Simulation summary

Crystal	Space group	Functional	Result
Au3LaZn2	Cmcm	r2SCAN meta-GGA	Drude plasma energy ħΩ_p 3.68 eV; √⟨v_F²⟩ 5.32 ×10⁵ m/s; ρ·λ 22.0 ×10⁻¹⁶ Ω m²; minimum plasma energy ħω_p 3.44 eV; highest plasma frequency ωp in any direction 3.94 eV; ρ0λ along the best axis 19.9 ×10⁻¹⁶ Ω m²
AlCaIr2Y	Imm2	r2SCAN meta-GGA	Drude plasma energy ħΩ_p 3.90 eV; √⟨v_F²⟩ 4.85 ×10⁵ m/s; ρ·λ 16.7 ×10⁻¹⁶ Ω m²; minimum plasma energy ħω_p 3.00 eV; highest plasma frequency ωp in any direction 5.00 eV; ρ0λ along the best axis 11.0 ×10⁻¹⁶ Ω m²
O8Ru2Tl	C2/m	r2SCAN meta-GGA	Drude plasma energy ħΩ_p 1.03 eV; √⟨v_F²⟩ 1.08 ×10⁵ m/s; ρ·λ 53.8 ×10⁻¹⁶ Ω m²; minimum plasma energy ħω_p 0.82 eV; highest plasma frequency ωp in any direction 1.28 eV; ρ0λ along the best axis 38.8 ×10⁻¹⁶ Ω m²
Y2Pd4ZnAl3	P-4m2	r2SCAN meta-GGA	Drude plasma energy ħΩ_p 5.17 eV; √⟨v_F²⟩ 5.46 ×10⁵ m/s; ρ·λ 10.5 ×10⁻¹⁶ Ω m²; minimum plasma energy ħω_p 4.11 eV; highest plasma frequency ωp in any direction 5.62 eV; ρ0λ along the best axis 8.52 ×10⁻¹⁶ Ω m²
Ag2BiIn2	P4/mbm	r2SCAN meta-GGA	Drude plasma energy ħΩ_p 6.40 eV; √⟨v_F²⟩ 10.2 ×10⁵ m/s; ρ·λ 12.8 ×10⁻¹⁶ Ω m²; minimum plasma energy ħω_p 5.95 eV; highest plasma frequency ωp in any direction 7.21 eV; ρ0λ along the best axis 10.2 ×10⁻¹⁶ Ω m²
Al6GaTi2	C2/m	r2SCAN meta-GGA	Drude plasma energy ħΩ_p 3.70 eV; √⟨v_F²⟩ 4.92 ×10⁵ m/s; ρ·λ 18.8 ×10⁻¹⁶ Ω m²; minimum plasma energy ħω_p 2.64 eV; highest plasma frequency ωp in any direction 4.60 eV; ρ0λ along the best axis 12.5 ×10⁻¹⁶ Ω m²
Ga2Sn	Fd-3m	r2SCAN meta-GGA	Drude plasma energy ħΩ_p 10.58 eV; √⟨v_F²⟩ 14.3 ×10⁵ m/s; ρ·λ 6.47 ×10⁻¹⁶ Ω m²
La2O2Sn3Y4	I4/mmm	r2SCAN meta-GGA	Drude plasma energy ħΩ_p 1.94 eV; √⟨v_F²⟩ 2.92 ×10⁵ m/s; ρ·λ 40.9 ×10⁻¹⁶ Ω m²; minimum plasma energy ħω_p 1.42 eV; highest plasma frequency ωp in any direction 2.16 eV; ρ0λ along the best axis 34.2 ×10⁻¹⁶ Ω m²
B4Cr2W	Immm	r2SCAN meta-GGA	Drude plasma energy ħΩ_p 2.68 eV; √⟨v_F²⟩ 2.90 ×10⁵ m/s; ρ·λ 21.2 ×10⁻¹⁶ Ω m²; minimum plasma energy ħω_p 2.64 eV; highest plasma frequency ωp in any direction 2.74 eV; ρ0λ along the best axis 20.8 ×10⁻¹⁶ Ω m²
Cl8LiPu2	C2/m	r2SCAN+rVV10	Drude plasma energy ħΩ_p 0.54 eV; √⟨v_F²⟩ 0.75 ×10⁵ m/s; ρ·λ 133 ×10⁻¹⁶ Ω m²; minimum plasma energy ħω_p 0.06 eV; highest plasma frequency ωp in any direction 0.93 eV; ρ0λ along the best axis 45.5 ×10⁻¹⁶ Ω m²
ordered TiGe0.75Si0.25	P2_1/m	r2SCAN meta-GGA	Drude plasma energy ħΩ_p 2.04 eV; √⟨v_F²⟩ 3.40 ×10⁵ m/s; ρ·λ 42.3 ×10⁻¹⁶ Ω m²; minimum plasma energy ħω_p 2.00 eV; highest plasma frequency ωp in any direction 2.07 eV; ρ0λ along the best axis 40.9 ×10⁻¹⁶ Ω m²
AlCuNiPt	F-43m	r2SCAN meta-GGA	Drude plasma energy ħΩ_p 6.38 eV; √⟨v_F²⟩ 6.30 ×10⁵ m/s; ρ·λ 8.81 ×10⁻¹⁶ Ω m²; current spin polarization 24 %
tongbaite (C2Cr3)	-	r2SCAN meta-GGA	Drude plasma energy ħΩ_p 2.45 eV; √⟨v_F²⟩ 2.08 ×10⁵ m/s; ρ·λ 18.2 ×10⁻¹⁶ Ω m²; minimum plasma energy ħω_p 1.25 eV; highest plasma frequency ωp in any direction 3.50 eV; ρ0λ along the best axis 9.23 ×10⁻¹⁶ Ω m²
Pd5Zn2Al	I4/mmm	r2SCAN meta-GGA	Drude plasma energy ħΩ_p 5.15 eV; √⟨v_F²⟩ 6.91 ×10⁵ m/s; ρ·λ 13.4 ×10⁻¹⁶ Ω m²; minimum plasma energy ħω_p 4.84 eV; highest plasma frequency ωp in any direction 5.74 eV; ρ0λ along the best axis 10.5 ×10⁻¹⁶ Ω m²
Ga5Mn6	C2/m	r2SCAN meta-GGA	Drude plasma energy ħΩ_p 1.48 eV; √⟨v_F²⟩ 1.52 ×10⁵ m/s; ρ·λ 37.3 ×10⁻¹⁶ Ω m²; minimum plasma energy ħω_p 1.43 eV; highest plasma frequency ωp in any direction 1.53 eV; ρ0λ along the best axis 35.4 ×10⁻¹⁶ Ω m²
Ag3Ca3Mg	C2/m	r2SCAN meta-GGA	Drude plasma energy ħΩ_p 3.94 eV; √⟨v_F²⟩ 5.48 ×10⁵ m/s; ρ·λ 19.0 ×10⁻¹⁶ Ω m²; minimum plasma energy ħω_p 3.55 eV; highest plasma frequency ωp in any direction 4.20 eV; ρ0λ along the best axis 17.8 ×10⁻¹⁶ Ω m²
Cu3Ni	P-6m2	r2SCAN meta-GGA	Drude plasma energy ħΩ_p 6.80 eV; √⟨v_F²⟩ 6.61 ×10⁵ m/s; ρ·λ 7.34 ×10⁻¹⁶ Ω m²; minimum plasma energy ħω_p 6.25 eV; highest plasma frequency ωp in any direction 7.06 eV; ρ0λ along the best axis 6.52 ×10⁻¹⁶ Ω m²
HfMnFeAl	F-43m	r2SCAN meta-GGA	Drude plasma energy ħΩ_p 2.90 eV; √⟨v_F²⟩ 4.13 ×10⁵ m/s; ρ·λ 26.6 ×10⁻¹⁶ Ω m²; current spin polarization 96 %
ordered Sc3In0.75Ga0.25	P4/mmm	r2SCAN meta-GGA	Drude plasma energy ħΩ_p 2.54 eV; √⟨v_F²⟩ 3.05 ×10⁵ m/s; ρ·λ 25.4 ×10⁻¹⁶ Ω m²; minimum plasma energy ħω_p 2.41 eV; highest plasma frequency ωp in any direction 2.60 eV; ρ0λ along the best axis 23.9 ×10⁻¹⁶ Ω m²
MgCoIrSn	F-43m	r2SCAN meta-GGA	Drude plasma energy ħΩ_p 3.47 eV; √⟨v_F²⟩ 5.59 ×10⁵ m/s; ρ·λ 24.2 ×10⁻¹⁶ Ω m²
CoGeNi2	I4/mmm	r2SCAN meta-GGA	Drude plasma energy ħΩ_p 3.52 eV; √⟨v_F²⟩ 2.70 ×10⁵ m/s; ρ·λ 14.2 ×10⁻¹⁶ Ω m²; minimum plasma energy ħω_p 3.38 eV; highest plasma frequency ωp in any direction 3.59 eV; ρ0λ along the best axis 13.5 ×10⁻¹⁶ Ω m²
Ca3Ir2Si4	C2/m	r2SCAN meta-GGA	Drude plasma energy ħΩ_p 3.12 eV; √⟨v_F²⟩ 4.04 ×10⁵ m/s; ρ·λ 21.7 ×10⁻¹⁶ Ω m²; minimum plasma energy ħω_p 2.17 eV; highest plasma frequency ωp in any direction 3.78 eV; ρ0λ along the best axis 15.5 ×10⁻¹⁶ Ω m²
Ga3Pt	Cmcm	r2SCAN meta-GGA	Drude plasma energy ħΩ_p 5.36 eV; √⟨v_F²⟩ 8.72 ×10⁵ m/s; ρ·λ 15.4 ×10⁻¹⁶ Ω m²; minimum plasma energy ħω_p 4.68 eV; highest plasma frequency ωp in any direction 6.46 eV; ρ0λ along the best axis 11.0 ×10⁻¹⁶ Ω m²
Ag5Pd4Pt	P-1	r2SCAN meta-GGA	Drude plasma energy ħΩ_p 4.29 eV; √⟨v_F²⟩ 4.63 ×10⁵ m/s; ρ·λ 14.8 ×10⁻¹⁶ Ω m²; minimum plasma energy ħω_p 3.71 eV; highest plasma frequency ωp in any direction 4.68 eV; ρ0λ along the best axis 12.2 ×10⁻¹⁶ Ω m²
GaLa2NSr	P4/mmm	r2SCAN+rVV10	Drude plasma energy ħΩ_p 2.32 eV; √⟨v_F²⟩ 3.20 ×10⁵ m/s; ρ·λ 31.0 ×10⁻¹⁶ Ω m²; minimum plasma energy ħω_p 2.31 eV; highest plasma frequency ωp in any direction 2.33 eV; ρ0λ along the best axis 30.8 ×10⁻¹⁶ Ω m²
Ag2AtPo	P-1	r2SCAN+rVV10	Drude plasma energy ħΩ_p 1.03 eV; √⟨v_F²⟩ 4.65 ×10⁵ m/s; ρ·λ 234 ×10⁻¹⁶ Ω m²; minimum plasma energy ħω_p 0.70 eV; highest plasma frequency ωp in any direction 1.27 eV; ρ0λ along the best axis 161 ×10⁻¹⁶ Ω m²
HfFeGa5	P4/mmm	r2SCAN meta-GGA	Drude plasma energy ħΩ_p 3.72 eV; √⟨v_F²⟩ 4.85 ×10⁵ m/s; ρ·λ 18.6 ×10⁻¹⁶ Ω m²; minimum plasma energy ħω_p 3.16 eV; highest plasma frequency ωp in any direction 3.98 eV; ρ0λ along the best axis 16.5 ×10⁻¹⁶ Ω m²
Al3La4Zn	R-3m	r2SCAN meta-GGA	Drude plasma energy ħΩ_p 2.77 eV; √⟨v_F²⟩ 3.43 ×10⁵ m/s; ρ·λ 30.6 ×10⁻¹⁶ Ω m²; minimum plasma energy ħω_p 2.66 eV; highest plasma frequency ωp in any direction 2.82 eV; ρ0λ along the best axis 27.6 ×10⁻¹⁶ Ω m²
AgCu2AsTe4	I-42m	r2SCAN+rVV10	Drude plasma energy ħΩ_p 1.29 eV; √⟨v_F²⟩ 3.50 ×10⁵ m/s; ρ·λ 106 ×10⁻¹⁶ Ω m²; minimum plasma energy ħω_p 1.29 eV; highest plasma frequency ωp in any direction 1.31 eV; ρ0λ along the best axis 105 ×10⁻¹⁶ Ω m²
Cs2MnNiS4	Fddd	r2SCAN+rVV10	Drude plasma energy ħΩ_p 1.79 eV; √⟨v_F²⟩ 3.18 ×10⁵ m/s; ρ·λ 52.4 ×10⁻¹⁶ Ω m²; minimum plasma energy ħω_p 0.07 eV; highest plasma frequency ωp in any direction 3.06 eV; ρ0λ along the best axis 18.0 ×10⁻¹⁶ Ω m²
CeNi5Si2	Immm	r2SCAN meta-GGA	Drude plasma energy ħΩ_p 2.62 eV; √⟨v_F²⟩ 2.28 ×10⁵ m/s; ρ·λ 18.5 ×10⁻¹⁶ Ω m²; minimum plasma energy ħω_p 2.35 eV; highest plasma frequency ωp in any direction 2.80 eV; ρ0λ along the best axis 16.0 ×10⁻¹⁶ Ω m²
GdPd	Cmcm	r2SCAN meta-GGA	Drude plasma energy ħΩ_p 4.39 eV; √⟨v_F²⟩ 5.01 ×10⁵ m/s; ρ·λ 13.8 ×10⁻¹⁶ Ω m²; minimum plasma energy ħω_p 3.61 eV; highest plasma frequency ωp in any direction 5.09 eV; ρ0λ along the best axis 10.5 ×10⁻¹⁶ Ω m²